Simulation summary

detailed balance with unit sticking on r²SCAN+rVV10//rev-vdW-DF2 run on CH3NH2/Mo3Si(110) (Si-terminated) (remark: the same calculation in rev-vdW-DF2 missed its lab check on binding energies) finished: log10 of the desorption rate constant in s⁻¹ (200 °C) = 3.5, log10 of the desorption rate constant in s⁻¹ (300 °C) = 5.8, log10 of the desorption rate constant in s⁻¹ (400 °C) = 7.4